Calculated properties

Calculations on PdCoO2 on AlGaAs2(001) with r²SCAN with HSE06 band edges (remark: this method failed a lab check: a barrier's change between two contacts on one III–V crystal; this method failed a lab check: a barrier's change between two nitrides or other such compounds on Si or Ge) yield an n-type SBH of 1.47 eV and a p-type SBH of 0.270 eV. With r²SCAN+rVV10 with HSE06 band edges, we obtain for a film of α-Al(111) on orthorhombic BaBr2(001) (remark: this method failed a lab check: a barrier's change between two metals on one substrate) an n-type SBH of 2.18 eV and a p-type SBH of 3.02 eV. With r²SCAN+rVV10 with HSE06 band edges, we obtain for a film of monoclinic Pd5B2(100) on tetragonal SnO2(101) (remark: this method failed a lab check: a barrier's change between two metals on one substrate) an n-type SBH of -0.252 eV and a p-type SBH of 3.10 eV. With r²SCAN+rVV10 with HSE06 band edges, we obtain for a film of hexagonal Tc(10-11) on hexagonal GaN(11-20) (remark: this method failed a lab check: a barrier's change between two metals on one substrate) an n-type SBH of 1.01 eV and a p-type SBH of 2.19 eV.